At the DFT (PBEsol) level, TaFeIr2 in I-4m2 (remark: not the ground state) shows an elastic constant C12 of 252.0 GPa, an elastic constant C13 of 190.4 GPa, an elastic constant C33 of 401.7 GPa, an elastic constant C44 of 198.7 GPa, a largest spin moment on one atom of 0.804 μB and a Poisson's ratio (Hill average) of 0.261.
At the SCAN level, GaBAs2 in P3m1 (+1.2% biaxial strain in the (0001) plane) shows an energy relative to the unstrained cell of 3.526 meV/atom and a mean in-plane stress, positive in tension of 2.579 GPa.
At the DFT (PBEsol) level, MgAuCu2 in I-4m2 shows a bulk modulus of 123 GPa.
At the LC-ωPBE level, BeZnSi2Sb3P in P1 shows a calculated band gap of 5.3 eV.